PtCo$_2$Fe (110) surface (space group Pmmm), 4.2 Å thick film / r²SCAN / electron work function: 5.00 eV
ThNa$_2$F$_6$ (10-10) surface (space group P-62m), 10.4 Å thick film / PET-MAD-S 1.6 (machine-learned potential) / surface formation energy: 0.36 J/m2
Ge3N4 (space group I-43d), neutral Cu interstitial, 28-atom cell, Ge-rich / PBEsol+D3 (remark: doubtful: it includes the strain energy of another functional's geometry) / E$_f$: 4.97 eV
Al$_7$AsSb$_6$ (space group R3m), neutral Al monovacancy (site 2 of 7), simulation box of 42 atoms / HSE06 (remark: doubtful: the moment doesn't fit the electron count, so bands are partly filled on this k-mesh) / total spin magnetic moment of the cell: 1.5 Bohr magnetons / largest atomic spin magnetic moment: 0.305 Bohr magnetons
Ti2NBr (space group P-6m2), (11-20) surface, 9.3 Å film / RPBE / DOS near E$_F$ (about ±0.2 eV): 0.801 states/eV per atom
In5AlAs6 (space group Cm) / PET-MAD-S 1.6+D3(BJ) (machine-learned potential) / G$_{Hill}$: 26.38 GPa / E$_{VRH}$: 68.96 GPa / Poisson's ratio (Voigt–Reuss–Hill average): 0.307 / empirically predicted hardness H$_V$: 3.984 GPa
Al$_3$Ti$_4$Si$_5$ (space group Cm) / PBE / theoretical band-gap energy: 0.00 eV
Ca2SeTe (space group R-3m), (11-20) surface, 6.5 Å film / LDA / ionization potential: 3.83 eV
SnGe$_5$S$_3$Se$_3$, free-standing 2D crystal / PBEsol / formation enthalpy: -0.23 eV/atom
SnZrGeSi$_3$N$_8$ (space group R3m), neutral N monovacancy (next to 3 Si and 1 Sn), simulation box of 28 atoms / r²SCAN / average outward movement of the atoms coordinating the defect site: 0.061 Å / maximum host-atom displacement: 0.205 Å
AlAgCl$_4$ (space group C2/m), free-standing 2D crystal, 4 monolayers / PBE+D3(BJ) / electron affinity: 3.54 eV
ZrVCN (space group P3m1), P atom occupying a N lattice site, x_P = 25% / PBE / DOS near E$_F$ (about ±0.4 eV): 0.625 states/eV per atom
LiCs$_2$SbI$_4$Br$_2$ (space group Pm) / PET-OMat-S (machine-learned potential) / atomic volume: 45.4 Å³/atom
Al$_2$GaN$_3$ (space group Cmc2$_1$) / MACE-MPA-0 (machine-learned potential) / Debye temperature derived from elastic moduli: 756.6 K
LiC (010) surface (space group Immm), 21.7 Å thick film / PET-MAD-S 1.6 (machine-learned potential) / surface formation energy: 0.95 J/m2
α-quartz SiO$_2$ / PBEsol / direction-averaged optical dielectric constant: 2.482 / long-wavelength index of refraction (isotropic average): 1.575 / birefringence (n$_e$ − n$_o$): 0.010; vs observed: electronic permittivity 2.4 (α-quartz), refractive index 1.544 (quartz, at 589 nm, birefringent), size of the birefringence 0.009 (quartz, amethyst quartz)